DFT results

Task: estimate the r²SCAN result for Co-site Fe (Fe(Co)) (site 1 of 2) in Co2AgCu4 [R3m, no. 160] (12.5% Fe doping).
Answer: average DOS within approximately ±0.4 eV of the Fermi level 0.488 states/eV per atom, degree of spin polarisation around EF -42.61 %, net spin magnetic moment per cell 16.29 Bohr magnetons and largest on-site spin moment 3.133 Bohr magnetons

Task: estimate the rev-vdW-DF2 result for In2GaS4 [P21/m].
Answer: average distance between In and its 3 nearest neighbours 2.614 Å and average distance between Ga and its 3 nearest neighbours 2.372 Å

Task: estimate the mBEEF result for the neutral Mg self-interstitial (Mg(i)) in Mg3MoO6 [R-3, no. 148] (calculated in a cell of 40 atoms).
Answer: calculated largest gap near EF 2.452 eV and calculated energy of the lowest unoccupied state relative to the highest occupied state 0.342 eV

Task: estimate the PET-OMat-S (machine-learned potential) result for Te-site Se (Se(Te)) in V2Te [P4/nmm, no. 129] (1 of 8 replaced) (remark: doubtful: it includes the strain energy of another functional's geometry).
Answer: substitution energy -0.92 eV